Computed values

We ran SCAN on BaCa2Sn3O9 (No. 123) (remark: doubtful: it includes the strain energy of another functional's geometry) and found that its E_form is -2.40 eV/atom. When In3GaH12 (R-3m) is calculated with DFT (LDA), the E_form is 0.15 eV/atom. When AlBNAs (P3m1) is calculated with LAK, the E_form is -0.63 eV/atom. We ran DFT-PBE on LaBiFe2O6 (No. 155) (remark: doubtful: it includes the strain energy of another functional's geometry) and found that its E_form is -1.68 eV/atom. When Pb2SnTiO6 (No. 123) is calculated with DFT-r2SCAN (remark: doubtful: it includes the strain energy of another functional's geometry), the E_form is -2.06 eV/atom. When Sn4SSeTe2 (No. 6) is calculated with r2SCAN+rVV10, the E_form is -0.37 eV/atom. We ran DFT-PBE on NaBaZrBiO6 (No. 216) and found that its E_form is -2.17 eV/atom. When TiMoN2 (No. 156) is calculated with PET-OMat-S (machine-learned potential), the E_form is -1.02 eV/atom. When YScAl2N4 (P4/mmm) is calculated with DFT (LDA) (remark: doubtful: it includes the strain energy of another functional's geometry), the E_form is -1.61 eV/atom. We ran DFT-PBEsol on MgCdSSe (No. 160) and found that its E_form is -0.93 eV/atom. We ran DFT-PBE on K2Be2AsBi (No. 187) and found that its E_form is -0.17 eV/atom. We ran DFT-PBEsol on RuWO5 (No. 123) and found that its E_form is -1.38 eV/atom. When MgInP2C2 (No. 25) is calculated with DFT-PBEsol, the E_form is 0.34 eV/atom. We ran DFT-PBEsol on LuScNi4O8 (No. 12) and found that its E_form is -1.75 eV/atom. We ran revTPSS on FeCoB2 (No. 11) (remark: doubtful: it includes the strain energy of another functional's geometry) and found that its E_form is -0.42 eV/atom. When HfSn2SiO8 (No. 47) is calculated with DFT-r2SCAN, the E_form is -2.48 eV/atom. When InGa3N2Sb2 (No. 160) is calculated with DFT (LDA), the E_form is 0.07 eV/atom. We ran LAK on Mo3WS8 (Pmm2) (remark: doubtful: it includes the strain energy of another functional's geometry) and found that its E_form is -0.91 eV/atom. We ran revPBE on GeSi2 (No. 156) (remark: doubtful: it includes the strain energy of another functional's geometry) and found that its E_form is 0.04 eV/atom. We ran DFT-PBE on L11 NiCu (R-3m) (remark: doubtful: it includes the strain energy of another functional's geometry) and found that its E_form is 0.04 eV/atom. When MnNi6Al (No. 123) is calculated with DFT-PBE, the E_form is -0.28 eV/atom. We ran PET-OMAD-S+D3(BJ) (machine-learned potential) on ZrSi3C4 (No. 160) and found that its E_form is -0.10 eV/atom. We ran DFT-PBEsol on PdNi6In5 (No. 44) and found that its E_form is -0.17 eV/atom. We ran DFT-r2SCAN on AsP4TaO10 (No. 7) and found that its E_form is -1.77 eV/atom. We ran WC on Rb3AuO2 (No. 167) (remark: doubtful: it includes the strain energy of another functional's geometry) and found that its E_form is -0.97 eV/atom. When Zr3GeO8 (No. 121) is calculated with DFT-PBE, the E_form is -3.00 eV/atom. When TiMo2ReTe8 (No. 25) is calculated with rev-vdW-DF2, the E_form is -0.27 eV/atom. When CaPbZr2O6 (No. 38) is calculated with MACE-MPA-0 (machine-learned potential), the E_form is -2.97 eV/atom. We ran DFT-PBE on Ti2Nb2MoC5 (No. 166) and found that its E_form is -0.60 eV/atom. When rhombohedral double perovskite Ba2BiTaO6 is calculated with DFT-r2SCAN, the E_form is -2.77 eV/atom. When Ir2N (No. 225) is calculated with DFT-PBEsol, the E_form is 1.40 eV/atom. We ran DFT-PBEsol on AlHf2NbO8 (No. 35) and found that its E_form is -3.24 eV/atom.